Calculated properties

[vdW-DF-cx] TiNbPdZn in #99, (110) surface, d_slab = 4.0 Å (remark: doubtful: it includes the strain energy of another functional's geometry): γ_surf = 2.17 J m-2
[WC] Sr2ZnGeN in P21/m, (010) surface, 9.4 Å film (remark: doubtful: it includes the strain energy of another functional's geometry): γ_surf = 0.93 J m-2